Calculated properties

Q: What does ωB97X-D3(BJ) give for gaseous Mo(C4H6)(CO)⁺ (doublet, cation of: (butadiene)(carbonyl)molybdenum) (remark: a ground state's spin is unsure)?
A: The zero-point energy is 2.641 eV.

Q: What does ωB97X-D3(BJ) give for gaseous TiCp(NH2)3⁺ (doublet, rearranged, cation of: triamido(cyclopentadienyl)titanium)?
A: The zero-point energy is 4.480 eV.

Task: estimate the ωB97X-D3(BJ) result for gaseous BF(OH)⁻ (singlet, anion of: fluoro(hydroxo)boron).
Answer: zero-point energy 0.498 eV

Q: What does ωB97X-D3(BJ) give for gaseous SiF2(SMe) (name: difluoro(methanethiolato)silicon)?
A: The zero-point energy is 1.238 eV, the lowest harmonic wavenumber is 52 cm-1 and the highest harmonic wavenumber is 3187 cm-1.

Task: estimate the ωB97X-D3(BJ) result for gaseous Hf(NHMe)(OMe)3 (name: trimethoxo(methylamido)hafnium).
Answer: zero-point energy 4.832 eV

Task: estimate the ωB97X-D3(BJ) result for gaseous ScCp2⁺ (singlet, cation of: bis(cyclopentadienyl)scandium).
Answer: zero-point energy 4.639 eV

Q: What does ωB97X-D3(BJ) give for gaseous AlCl3(NH3)⁺ (doublet, cation of: amminetrichloroaluminium)?
A: The zero-point energy is 1.209 eV, the lowest harmonic wavenumber is 80 cm-1 and the highest harmonic wavenumber is 3536 cm-1.

Task: estimate the ωB97X-D3(BJ) result for gaseous RuF(CO)3 (name: tricarbonylfluororuthenium).
Answer: zero-point energy 0.730 eV, lowest harmonic wavenumber 67 cm-1 and highest harmonic wavenumber 2259 cm-1